At the r2SCAN+rVV10 level, epitaxial SrF₂ grown on Si(111) (remark: an idealized interface; not checked against measurements) shows an inverse interface capacitance with relaxed ions of 5.9 m²/F and an added equivalent oxide thickness with relaxed ions of 2.0 Å.